DFT results

formula  symmetry  functional  result
C2GeInV4  No. 187  r2SCAN  V 3d PDOS per atom integrated over occupied states 3.9; EF-referenced center of mass of the occupied V 3d partial DOS -2.64 eV; In 5s PDOS per atom integrated over occupied states 1.1; EF-referenced center of mass of the occupied In 5s partial DOS -6.19 eV; In 5p PDOS per atom integrated over occupied states 2.3; EF-referenced center of mass of the occupied In 5p partial DOS -3.71 eV
AgB2KPt6  No. 191  r2SCAN  K 3p PDOS per atom integrated over occupied states 6.0; EF-referenced center of mass of the occupied K 3p partial DOS -13.65 eV; Pt 5d PDOS per atom integrated over occupied states 8.9; EF-referenced center of mass of the occupied Pt 5d partial DOS -3.33 eV; Ag 4d PDOS per atom integrated over occupied states 9.9; EF-referenced center of mass of the occupied Ag 4d partial DOS -4.05 eV
Ga3Pd9Sr  No. 12  r2SCAN  Sr 4d PDOS at EF (states/eV/Sr atom) 0.22; Pd 4d PDOS at EF (states/eV/Pd atom) 0.30; Ga 4s PDOS at EF (states/eV/Ga atom) 0.071; Ga 4p PDOS at EF (states/eV/Ga atom) 0.34
Ba6NP2  No. 14  r²SCAN+rVV10  Pugh's ductility index (B/G) 1.79; longitudinal wave velocity 3.09 km/s; shear wave velocity 1.75 km/s; average speed of sound 1.95 km/s; Debye temperature 177 K; minimum lattice thermal conductivity κ_min 0.34 W/m·K